First-principles data

| Formula | Space group | Functional | Remark | Mixing enthalpy with respect to Imm2 W2Si3C5 and Imm2 Mo2Si3C5 [meV/atom] |
|---|---|---|---|---|
| MoWSi3C5 | Cm | OFR2 | doubtful: it includes the strain energy of another functional's geometry | 0.304 |